We ran r²SCAN on B6Ba4Ca3MgN12Na2 (Cm) and found that its heat of formation is -1.18 eV atom⁻¹.
When Ta2ReP (I-42m) is calculated with r2SCAN+rVV10, the heat of formation is -0.53 eV atom⁻¹.
We ran r²SCAN on GdTi4C2O4 (Cmc21) and found that its heat of formation is -2.44 eV atom⁻¹.
When Bi2Cs3O12Ta3 (C2/m) is calculated with r2SCAN+rVV10, the heat of formation is -2.45 eV atom⁻¹.
When LuPaO4 (I41/amd) is calculated with HSE06, the heat of formation is -3.85 eV atom⁻¹.
When CuGa2P3Sr2 (P-6m2) is calculated with r²SCAN, the heat of formation is -0.84 eV atom⁻¹.
When Mo3O12Sc2 (Ia-3d) is calculated with r²SCAN, the heat of formation is -2.63 eV atom⁻¹.
We ran r²SCAN on YNb4C5 (C2/m) and found that its heat of formation is -0.59 eV atom⁻¹.
We ran r²SCAN on Zn13Ga2O16 (I4/mmm) and found that its heat of formation is -1.60 eV atom⁻¹.
When BiTe2Tl (R-3m) is calculated with r2SCAN+rVV10, the heat of formation is -0.35 eV atom⁻¹.
We ran r²SCAN on OII-HfO2 and found that its heat of formation is -3.69 eV atom⁻¹. As measured, HfO2 (monoclinic, P21/c) has a formation enthalpy of -1144.7 kJ/mol (298 K).
We ran r²SCAN on RbNaDy2O4 (P63mc) and found that its heat of formation is -2.99 eV atom⁻¹.
We ran HSE06 on Al4Ca5Ge4O24V2 (C2) (no spin) and found that its heat of formation is -2.60 eV atom⁻¹.
We ran HSEsol on AuIn26As26I (R3m) and found that its heat of formation is -0.31 eV atom⁻¹.
We ran r2SCAN+rVV10 on ordered WSe0.5S1.5 (P63/mmc) and found that its heat of formation is -0.84 eV atom⁻¹.
When Cd5ClHS5 (Pmn21) is calculated with r2SCAN+rVV10, the heat of formation is -0.77 eV atom⁻¹.
When SrNb8O14 (Pbam) is calculated with r²SCAN, the heat of formation is -2.77 eV atom⁻¹.
We ran r²SCAN on Ge5Pt7Sb2Ti5W (P1) and found that its heat of formation is -0.73 eV atom⁻¹.
When CsMgSb (P4/nmm) is calculated with r2SCANh, the heat of formation is -0.77 eV atom⁻¹.
We ran HSE06 on Ag20Ge10OS20 (P-1) and found that its heat of formation is -0.28 eV atom⁻¹.
When SrCu6In6 (Immm) is calculated with r²SCAN, the heat of formation is -0.14 eV atom⁻¹.
We ran r²SCAN on Co17Ni12 (I-43m) and found that its heat of formation is 0.08 eV atom⁻¹.
We ran r²SCAN on BiLi12Nb3O16 (R3m) and found that its heat of formation is -2.38 eV atom⁻¹.
When CaY7Ag2GeSi6As3 (R3m) is calculated with r²SCAN, the heat of formation is -0.99 eV atom⁻¹.